First-principles data

1. amorphous SiO2 with 4.1 OH per nm², tetrakis(tert-butoxo)hafnium adsorbed on a full inhibitor layer of trimethoxy(propyl)silane (bound by Si(nPr)(OMe)3 + H* → SiC5H13O2* + CH4O; 2.8 per nm²), 1.45 nm² cell, gas at 10 Pa: transition-state theory on rev-vdW-DF2//r²SCAN+rVV10 (remark: not checked against measurements; one patch of a glass that a learned potential made; the slab has a lower form; with estimated vibrations) log10 θ_eq of the intact molecule at 250 °C, neglecting reactions -10.3